Calculated properties

H<sub>3</sub>PO<sub>4</sub>-induced gallium–nitrogen bond cleavage in [Ga(OH)<sub>3</sub>–NH<sub>2</sub>]⁻(aq) (a molecular model of GaN under basic conditions), 3 further explicit waters, etchant at 1 mol/L, a path on which the metal first binds the new group by ωB97M-V/SMD//B3LYP-D4 (remark: this method missed its lab check; the metal has fewer neighbors than in many solids, so may react far more easily than its film; the metal may hold too few waters; ωB97M-V's barriers on metals are below measured ones) → Gibbs energy barrier at 25 °C (largest rise from the reactants or any minimum reached first) 33.4 kJ/mol, log10 of the Eyring rate per bond in s⁻¹ (25 °C, 1 mol/L of etchant) 6.9
magnesium aluminate spinel (space group #227), barium dopant on a magnesium site (Ba<sub>Mg</sub>) by HSE (remark: a charge may not be stable) → zero phonon line (electron capture at charge +1) 6.40 eV, relaxation energy (electron capture at charge +1) 1.12 eV, mean phonon energy (electron capture at charge +1) 79 meV, lower bound on the Huang Rhys factor (electron capture at charge +1) 14.1, classical barrier to nonradiative capture (electron capture at charge +1) 6.24 eV, emission peak if radiative (electron capture at charge +1) 5.28 eV
transition state for diffusion of F into the Si-terminated tetragonal MoSi2(112) surface, 1.2 F atoms/nm², between its most stable site up to 2.15 Å deep and that 2.15 to 4.3 Å deep by rev-vdW-DF2 → largest displacement of a host atom 0.69 Å, strain energy of the host lattice 2.79 eV
RhSn<sub>4</sub> (space group #142), r2SCAN structure by r²SCAN + Boltzmann transport with a constant mean free path (remark: not checked against measurements) → transverse orbital magnetoresistance Δρ/ρ (averaged over three axes, with field times mean free path at 100 T nm) 7.1 %, transverse orbital magnetoresistance Δρ/ρ (averaged over three axes, with field times mean free path at 1000 T nm) 100 %, longitudinal orbital magnetoresistance Δρ/ρ (averaged over three axes, with field times mean free path at 100 T nm) 2.8 %, longitudinal orbital magnetoresistance Δρ/ρ (averaged over three axes, with field times mean free path at 1000 T nm) 32 %
Al<sub>3</sub>Ni<sub>2</sub>(11-21) surface (space group #164), outer planes as cut: Ni/Al/Al/Ni at depths of 0.0/0.4/0.9/1.3 Å, axes: 4.0 × 4.0 × 4.9 Å by r²SCAN+rVV10//rev-vdW-DF2 (remark: not checked against measurements) → work function 4.27 eV
amorphous In-Ga-Zn oxide (In:Ga:Zn = 3:1:2), O atom (neighbours Zn at 1.96 Å (which has 5 O), In at 2.19 Å (5 O), In at 2.22 Å (6 O), In at 2.41 Å (5 O); 2.69 Å from the defect) at interstitial H (charge 0; as H on metal; nearest metals In at 2.4 Å, Zn at 2.7 Å, Zn at 2.8 Å, Zn at 3.0 Å and In at 3.1 Å) by HSE06 on r²SCAN geometries (remark: a learned potential made the glass; the structure isn't a minimum in HSE06; this form is never the stable one in HSE06) → isotropic ¹⁷O hyperfine coupling -6.9 MHz, principal ¹⁷O hyperfine value (smallest in size) 1.7 MHz, principal ¹⁷O hyperfine value (middle in size) 2.0 MHz, principal ¹⁷O hyperfine value (largest in size) -24.5 MHz
H-passivated Si(001)-2×1, band of the Ge-H stretch of GeH2 bonded to two Si (the higher in wavenumber of 2 such; one mode per cell) at the reacting site before the step H* + H* → H2(g) (with one atom from each of two neighbouring top atoms that aren't dimerised (SiH-H and GeH-H); each site atom also has an outer H), 2.4 nm² cell by rev-vdW-DF2 → mean length of the stretching bonds 1.544 Å
monoclinic zirconia, tellurium dopant on an oxygen site (Te<sub>O</sub>), on the O site with 3 Zr neighbours at a mean 2.09 Å, net spin 1 μB at charge +1 and 0 μB at charge 0 by HISS (remark: it has rearranged away from the named sites; one charge is never the lowest (negative U); such values missed their lab check) → vertical emission energy if radiative (electron capture at charge +1) 1.77 eV, vertical photoionization energy (electron release from charge 0) 4.00 eV
TiCl<sub>4</sub> on unpassivated amorphous InGaZnO<sub>4</sub>, coverage 0.86 per nm², intact by HSE06-D3//r²SCAN+rVV10 (remark: not checked against measurements; one small patch, and a learned potential made the glass) → adsorption energy (negative if bound) -3.26 eV
N on O's site in amorphous In-Ga oxide (In:Ga = 2:1), at an O site originally bonded to Ga at 1.90 Å, In at 2.14 Å, In at 2.20 Å, In at 2.43 Å, Fermi level at the conduction band minimum, against ½N2 and ½O2 by HSE (remark: a learned potential made the glass; not checked against measurements, and a related check on crystals missed; a single hole may be bound too weakly; one site in one model) → formation energy (charge 0) 4.94 eV
α-cristobalite SiO<sub>2</sub>(101) surface with 4.9 single silanol groups per nm², O atom (in Cl3GaHHfO2; bonded to Ga and Hf) of the adsorbed product of the step Ga-O-H* + HfCl4 → Ga-O-HfCl3* + HCl (earlier: GaMe3 binds at O-H and loses Me as CH4, then H2O replaces the grafted group's Me with OH, releasing CH4 (twice)), coverage 0.61 per nm² by HSE06 ΔSCF on r²SCAN+rVV10 geometries (remark: its lab check passed, but had no case like this; the product may have lower forms) → core-level O 1s binding energy (from the vacuum level of the adsorbate-free surface, calibrated to one measured line) 536.51 eV, core-level O 1s binding-energy shift (relative to the substrate's own line) -1.44 eV
Ir(C<sub>2</sub>H<sub>4</sub>)(ads) on Ir(211) by rev-vdW-DF2 (remark: this method missed its lab check) → formation energy (against Ir(s), CH4(g) and H2(g)) 0.81 eV
F_O defect in a-In-Zn-O (In/Zn = 5/1), at an O site originally bonded to Zn at 2.07 Å, In at 2.16 Å, In at 2.19 Å, In at 2.33 Å, Fermi level at the conduction band minimum, against ½F2 and ½O2 by DD-PBE0 (remark: a learned potential made the glass; not checked against measurements; one site in one model; includes a lasting rearrangement of the glass) → formation energy (charge -1) 0.64 eV
gaseous RhH(PF3)2, name: hydridobis(trifluorophosphine)rhodium by ωB97M-V without VV10//ωB97X-D3(BJ) (remark: not checked against measurements) → mean static electronic polarizability 12.9 Å³
Be at an W site in a-W<sub>2</sub>N, mean over sites by r²SCAN (remark: not checked against measurements; a learned potential made the glass) → substitution energy (against bulk Be and bulk W) -0.12 eV
BuSH adsorbed on bare NiSi(010), in the setting Pnma, whose b is the shortest axis, coverage 0.89 per nm², intact by rev-vdW-DF2 (remark: not checked against measurements; may include a relaxation of the slab itself; the thin slab distorts; the surface is metastable, as it has a lower form; at best metastable, as a reacted form is lower in r2SCAN+rVV10) → adsorption energy (negative if bound) -1.18 eV
amorphous Al2O3 with 7.2 OH per nm², reaction [C2H5S2]* + MoO2Cl2 → Cl* + [C2H5S2]MoO2Cl at a full inhibitor layer of 1,2-ethanedithiol (bound by ethanedithiol + OH* → C2H5S2* + H2O; 2.7 per nm²), 1.11 nm² cell by r²SCAN+rVV10 (remark: not checked against measurements; one patch of a glass that a learned potential made; the separated products may be too high; the slab has a lower form) → reaction energy (from the separated reactants to the separated products) -0.19 eV
gas-phase dissociative ionization e⁻ + GeMe3(SMe) → GeMe2(SMe)⁺ + CH3 + 2 e⁻ by PBE0-D3(BJ)//ωB97X-D3(BJ) (remark: not checked against measurements) → thermochemical threshold energy at 0 K 9.38 eV
one Pt atom on free-standing monolayer 1H-MoSe2 with O in place of one Se of the upper face by HSE06+rVV10 on r²SCAN+rVV10 geometries (remark: the same calculation in r2SCAN+rVV10 missed its lab check) → binding energy (at its deepest site, against the free atom, positive if bound) 2.83 eV, energy relative to the free atom (at the transition state for passing through) -0.87 eV, energy relative to an adatom on the pristine sheet (at its deepest site) 0.01 eV, energy relative to an adatom on the pristine sheet (at the transition state for passing through) 1.96 eV
initially clean anatase TiO<sub>2</sub>(101) after adsorption of 2.6 HBr/nm², 1.16 nm² cell by r²SCAN+rVV10 → mean Bader charge before the modification (surface Ti bonded to 1 Br of the added atoms) 2.30 e, mean Bader charge after the modification (surface Ti bonded to 1 Br of the added atoms) 2.31 e, mean length of the intact back bonds to O before the modification (surface Ti bonded to 1 Br of the added atoms) 1.912 Å, mean length of the intact back bonds to O after the modification (surface Ti bonded to 1 Br of the added atoms) 1.966 Å
β-gallium oxide (space group #12), antimony dopant on a gallium site (Sb<sub>Ga</sub>), octahedral Ga site, charge +2, no free-carrier scattering, 1e20 defects/cm³ by PBEsol (partly with r²SCAN force constants) + T-matrix and Boltzmann transport (remark: the same calculation in r2SCAN missed its lab check on dopants that give free carriers; the defect's scattering is probably a little low) → mean phonon-defect scattering rate (1.5 THz) 1.1 ns⁻¹, mean phonon-defect scattering rate (2 THz) 5.8 ns⁻¹, mean phonon-defect scattering rate (3 THz) 31 ns⁻¹, mean phonon-defect scattering rate (4 THz) 54 ns⁻¹, mean phonon-defect scattering rate (6 THz) 55 ns⁻¹
Al(C<sub>2</sub>H<sub>5</sub>)F* dissociation to Al(C<sub>2</sub>H<sub>5</sub>)* + F* on the IrAl(110) surface exposing both Al and Ir by harmonic transition-state theory on r²SCAN+rVV10//rev-vdW-DF2 (remark: the same calculation in rev-vdW-DF2 missed its lab check on barriers) → log10 of the forward rate constant in s⁻¹ (200 °C) 2.1, log10 of the forward rate constant in s⁻¹ (300 °C) 4.1, log10 of the forward rate constant in s⁻¹ (400 °C) 5.4, log10 of the backward rate constant in s⁻¹ (300 °C, per site at unit coverages) 11.7
amorphous SiO<sub>2</sub> layer between (001)-oriented TiN electrodes with an additional 1.7 oxygen atoms per square nanometre, Ti atom (bonded to 5 N at 2.01 to 2.15 Å; 3.0 Å from the defect's centre; in the electrode's outer plane) at C on O's site (2.7 Å into the amorphous SiO2 from the electrode's outer plane) in a stack by r²SCAN (remark: one small model of the interface; atoms move off their sites) → Bader charge of Ti (ground state) 1.87 e
F interstitial in 5:1:3 (In:Ga:Zn) amorphous In-Ga-Zn oxide, at a site where it rests at charge -1 as a fluoride ion, with F bonded to In at 2.12 Å, Zn at 2.12 Å, Fermi level at the conduction band minimum, against ½F2 by r²SCAN (remark: a learned potential made the glass; not checked against measurements; one site in one model) → formation energy (charge -1) -3.57 eV